PBE0 run on monoclinic ZrO2 [P21/c], C-on-O substitution complexed with a Cl-on-O substitution (CO–ClO) (remark: a level of C_O–Cl_O may be missing) finished: binding energy Eb ((C_O-Cl_O)⁴⁺ formed from C_O³⁺ + Cl_O⁺, isolated defects minus complex) = -0.11 eV, binding energy Eb ((C_O-Cl_O)³⁺ formed from C_O²⁺ + Cl_O⁺, isolated defects minus complex) = 0.34 eV, binding energy Eb ((C_O-Cl_O)⁻ formed from C_O²⁻ + Cl_O⁺, isolated defects minus complex) = 0.66 eV, binding energy Eb ((C_O-Cl_O)²⁻ formed from C_O²⁻ + Cl_O⁰, isolated defects minus complex) = 0.36 eV
r2SCAN meta-GGA run on C [Fd-3m], substitutional B impurity complexed with a substitutional P impurity (BC–PC) finished: binding energy Eb ((B_C-P_C)⁰ formed from B_C⁻ + P_C⁺, isolated defects minus complex) = 0.86 eV